DFT results

Task: estimate the PBEsol on r2SCAN+rVV10 geometries result for a substrate-free TiO$_2$ film (tetragonal rutile, P42/mnm) with (001) orientation and 10 layers of cations (bare slab, in-plane cell relaxed, areas from the unrelaxed cell) (remark: not checked against measurements; these methods wrongly put other TiO2 phases below rutile).
Answer: E − E$_{bulk}$(rutile, P42/mnm) 343.8 meV per cation